Calculated properties

Ag5O6Pb2 (P-31m), Bi dopant on an Ag site (Bi_Ag) (3-fold site), substituted fraction x = 1/10 by HSE (remark: doubtful: it includes the strain energy of another functional's geometry) => substitution energy -0.33 eV
Ag2AuRbSe2 (C2/m) by MS2 (remark: doubtful: it includes the strain energy of another functional's geometry) => energy of mixing from RbAg3Se2 and RbAu3Se2 in the P-3m1 structure -16.03 meV/atom
Co4FeIr (Pmmm), (110) surface plane, 8.2 Å slab by OFR2 (remark: not the ground state) => net moment 1.64 μB per atom
L12 Ir3V, In dopant on an Ir site (In_Ir), substituted fraction x = 1/24 by optB88-vdW => density of states within about 0.4 eV of the Fermi level 0.737 states/eV per atom
InOScY2 (P4/mmm) by MS0 => density of states within about 0.4 eV of the Fermi level 0.651 states/eV per atom
RhV4 (C2/m), (010) surface plane, 8.3 Å slab by DFT-LDA => density of states within about 0.2 eV of the Fermi level 1.226 states/eV per atom
AuCZr3 (Cmcm), neutral H interstitial (H_i), 30 atoms/cell by r²SCAN => largest shift of a host atom 0.034 Å
Al2AsGaSb2 (Cm) by N12 => energy of formation -0.13 eV per atom
TaNb2CrN2 (P4/nmm) by HSE => computed band gap 0.00 eV
Sc3CoZn2 (P4/mmm), neutral Sc vacancy (next to 4 Co, 6 Sc and 4 Zn), 24-atom cell by r²SCAN => density of states within about 0.4 eV of the Fermi level 0.660 states/eV per atom, spin polarisation near the Fermi level 6.05 %, largest spin moment on one atom 1.284 μB
Cr2MnO8W (Cmmm), neutral O monovacancy (V_O) (next to 2 Cr and 1 Mn), 24 atoms/cell by r²SCAN (remark: not the ground state) => mean outward shift of the defect site's first shell of neighbours 0.168 Å, largest shift of a host atom 0.256 Å
AlPd2 (Pnma), (001) surface plane, 3.9 Å slab by DFT-LDA => work function 4.83 eV
Au2Nb3 (I4/mmm), Mo dopant on a Nb site (Mo_Nb) (next to 2 Au and 12 Nb), substituted fraction x = 1/15 by PET-OMat-S (machine-learned potential) => substitution energy 0.17 eV
Ba2CaO6Se (Fm-3m), (110) surface plane, 11.5 Å slab by GGA-PBEsol => surface energy 1.20 J/m²
CO3Tl2 (C2/m), (001) surface plane, 12.8 Å slab by TM (remark: doubtful: it includes the strain energy of another functional's geometry) => surface energy 0.16 J/m²
Mn2NiPt6 (Fmmm), (010) surface plane, 11.3 Å slab by HSE (remark: not the ground state) => net moment 1.21 μB per atom
BaS12Sr (C2) by GGA-PBEsol => volume 25.2 Å³ per atom
BiLaPt (P63mc) by HSE => density of states within about 0.4 eV of the Fermi level 0.244 states/eV per atom
C2Hf2N3Zr3 (I4/mmm), (110) surface plane, 6.9 Å slab by HSE => density of states within about 0.2 eV of the Fermi level 0.179 states/eV per atom
Sc6Zn6Sn2Si (C2/m) by GGA-PBEsol => density of states within about 0.4 eV of the Fermi level 0.703 states/eV per atom, energy of mixing from Sc2Zn2Sn and Sc2Zn2Si in the Cmmm structure 10.91 meV/atom
BaSrMg4 (F-43m) by GGA-PBEsol => density of states within about 0.4 eV of the Fermi level 0.816 states/eV per atom
Cr2N4NbTi (P1), Cl dopant on a N site (Cl_N) (site 5 of 8), substituted fraction x = 1/16 by r²SCAN => density of states within about 0.4 eV of the Fermi level 0.377 states/eV per atom, net spin moment of the cell 0.053 μB, largest spin moment on one atom 2.623 μB
I2MgS2Sr2 (I4/mmm) by GGA-PBEsol => bulk modulus 39 GPa
Cu4Si3Sr2Zn (C222), Ge dopant on a Si site (Ge_Si) (4-fold site), substituted fraction x = 1/9 by HSE => density of states within about 0.4 eV of the Fermi level 0.318 states/eV per atom
Hg5Mn2 (P4/mbm), (100) surface plane, 14.6 Å slab by HSEsol => work function 4.17 eV
Al2AsGa2N3 (P1), S dopant on an As site (S_As) (next to 1 Al and 3 Ga), substituted fraction x = 1/4 by SOGGA => density of states within about 0.4 eV of the Fermi level 0.098 states/eV per atom
Ag4TeO4S (P213), Si substituting for S, 1 in 4 by r²SCAN => lattice constant a 8.727 Å, mean distance from the doped site to its 4 nearest neighbours 1.638 Å, change in volume per atom -0.573 %
FePt3 (P63/mmc), neutral Pt monovacancy (V_Pt), 24 atoms/cell by r²SCAN+rVV10 => density of states within about 0.4 eV of the Fermi level 0.727 states/eV per atom, spin polarisation near the Fermi level -14.51 %, largest spin moment on one atom 3.558 μB
Cd3MgS3Se (Cm), neutral Cd monovacancy (V_Cd) (next to 2 S and 2 Se), 48 atoms/cell by sX-LDA => computed widest gap near the Fermi level 1.206 eV, net spin moment of the cell 2 μB, largest spin moment on one atom 0.406 μB
Nb2O5 (P-1), Ni dopant on a Nb site (Ni_Nb), substituted fraction x = 1/8 by r²SCAN => computed widest gap near the Fermi level 0.912 eV, computed gap between filled and empty levels 0.084 eV [experimental value: undoped Nb2O5 (phase not stated): band gap 3.49 eV (approximate)]
Br2ClLu (C2/m) by optB88-vdW => hole mass (harmonic mean over directions) 1.171 m_e
Fe2MoTi3 (P4/mmm) by MACE-MPA-0 (machine-learned potential) => volume 14.0 Å³ per atom